With r2SCAN, we obtain for In4 Pt1 Sr1 (space group Cmcm, no. 63) a density of 8.35 g cm⁻³, a decomposition energy ΔEd (compound minus competing phases) of -2 meV/atom, a cohesive energy Ec of 3.46 eV atom⁻¹ and a density of states at the Fermi energy of 0.32 per eV per atom.
With r2SCAN, we obtain for Pb2 Y1 (space group I4/mmm, no. 139) a density of 9.67 g cm⁻³, a decomposition energy ΔEd (compound minus competing phases) of 214 meV/atom, a cohesive energy Ec of 3.55 eV atom⁻¹ and a density of states at the Fermi energy of 0.75 per eV per atom.
Calculations on 1T-SiTe₂ (space group P3̄m1, no. 164) with r²SCAN+rVV10 yield a density of 5.62 g cm⁻³, a decomposition energy ΔEd (compound minus competing phases) of 121 meV/atom, a cohesive energy Ec of 3.24 eV atom⁻¹ and a density of states at the Fermi energy of 0.49 per eV per atom. In experiments on SiTe2 (CdI2 type, P-3m1), the density is 4.39 g/cm³ (pycnometry).
Calculations on C27 N27 Pd1 Ti53 (space group P1, no. 1) with r2SCAN yield a density of 5.23 g cm⁻³, a decomposition energy ΔEd (compound minus competing phases) of 46 meV/atom, a cohesive energy Ec of 6.88 eV atom⁻¹ and a density of states at the Fermi energy of 0.31 per eV per atom.
Calculations on Hf2 Se2 Si1 (space group R3̄m, no. 166) with r²SCAN+rVV10 yield a density of 8.05 g cm⁻³, a decomposition energy ΔEd (compound minus competing phases) of 141 meV/atom, a cohesive energy Ec of 5.86 eV atom⁻¹ and a density of states at the Fermi energy of 0.22 per eV per atom.
With r2SCAN, we obtain for Al6 Co1 Fe5 (space group P2/m, no. 10) a density of 5.61 g cm⁻³, a decomposition energy ΔEd (compound minus competing phases) of 48 meV/atom, a cohesive energy Ec of 4.38 eV atom⁻¹ and a density of states at the Fermi energy of 0.48 per eV per atom.
Calculations on Cu2 Zn1 (space group P3̄m1, no. 164) with rev-vdW-DF2 yield a density of 8.54 g cm⁻³, a decomposition energy ΔEd (compound minus competing phases) of 46 meV/atom and a density of states at the Fermi energy of 0.27 per eV per atom.
Calculations on Al4 Ge2 Ni1 Y1 (space group R3̄m, no. 166) with r2SCAN yield a density of 4.51 g cm⁻³, a decomposition energy ΔEd (compound minus competing phases) of -54 meV/atom, a cohesive energy Ec of 4.42 eV atom⁻¹ and a density of states at the Fermi energy of 0.15 per eV per atom.